DFT results

r²SCAN+U predicts that Na2InNpCl6 (space group No. 146) has an other spins edge below the valence band top of 0.72 eV and an other spins edge above the conduction band bottom of 0.55 eV.
r²SCAN+rVV10 gives C12H32CuLi2O18 (space group No. 1) an other spins edge below the valence band top of 0.58 eV and an other spins edge above the conduction band bottom of 2.19 eV.
r²SCAN+U gives RbBaMoF6 (space group No. 163) an other spins edge below the valence band top of 3.02 eV and an other spins edge above the conduction band bottom of 0.09 eV.
r²SCAN+U predicts that Cs2RbPuF6 (space group No. 225) has an other spins edge below the valence band top of 4.37 eV and an other spins edge above the conduction band bottom of 0.10 eV.
r²SCAN+U predicts that Cu2Mn3O8 (space group No. 5) has an other spins edge below the valence band top of 0.16 eV and an other spins edge above the conduction band bottom of 0.93 eV.
r²SCAN+U gives Ca3Fe2Ga2O10 (space group Pc) an other spins edge below the valence band top of 0.36 eV and an other spins edge above the conduction band bottom of 1.05 eV.
r²SCAN+U predicts that CeUVO6 (space group No. 163) has an other spins edge below the valence band top of 2.36 eV and an other spins edge above the conduction band bottom of 0.16 eV.
r²SCAN+U gives NiHfAsO6 (space group P42nm) an other spins edge below the valence band top of 0.06 eV and an other spins edge above the conduction band bottom of 2.23 eV.
r²SCAN+U gives NpPuO5 (space group No. 15) an other spins edge below the valence band top of 1.13 eV and an other spins edge above the conduction band bottom of 1.16 eV.
r²SCAN+rVV10 predicts that Eu2SeBr2 (space group No. 164) has an other spins edge below the valence band top of 3.03 eV and an other spins edge above the conduction band bottom of 0.50 eV.
r²SCAN predicts that EuAg2SiS4 (space group No. 23) has an other spins edge below the valence band top of 0.34 eV and an other spins edge above the conduction band bottom of 0.05 eV.
r²SCAN+U gives LiBaCeBr6 (space group No. 163) an other spins edge below the valence band top of 1.40 eV and an other spins edge above the conduction band bottom of 0.86 eV.
r²SCAN+U predicts that Tl3UBr6 (space group No. 14) has an other spins edge below the valence band top of 1.96 eV and an other spins edge above the conduction band bottom of 0.12 eV.
r²SCAN predicts that SrAm2(PO4)2 (space group No. 166) has an other spins edge below the valence band top of 4.41 eV and an other spins edge above the conduction band bottom of 0.61 eV.
r²SCAN+rVV10 gives SrEuCl4 (space group P4/mmm) an other spins edge below the valence band top of 4.09 eV and an other spins edge above the conduction band bottom of 0.38 eV.
r²SCAN predicts that EuMg2Al2N4 (space group Cm) has an other spins edge below the valence band top of 2.52 eV and an other spins edge above the conduction band bottom of 0.67 eV.